First-principles data

| formula | system | method | remark | theoretical largest gap near E_F [eV] |
|---|---|---|---|---|
| Ga3 S1 Se1 Te1 | Cd_{Ga} (next to 1 Ga and 3 Se) in a sheet, sublattice concentration 1/18 | OFR2 | doubtful | 1.640 |